Calculated properties

| crystal | space group | case | theory | remark | formation energy E_f [eV] |
|---|---|---|---|---|---|
| CaLaCuTe3 | Cmcm, orthorhombic | neutral native copper interstitial, 36-atom cell, from the pure elements | MS0 | doubtful: it includes the strain energy of another functional's geometry | 1.20 |